Within optB88-vdW, the Au_{Zn} defect (next to 8 Mg and 4 Zn) in Mg₅Zn₃ (C2/m, monoclinic) (1 of 12 replaced) (remark: doubtful) is found to have a mean density of states in a window of roughly ±0.4 eV centred on EF of 0.301 states/eV per atom.
Se3S5 (P1) was studied in HSE06+D3(BJ) (remark: doubtful: it includes the strain energy of another functional's geometry), where its enthalpy of formation equals 0.03 eV atom⁻¹.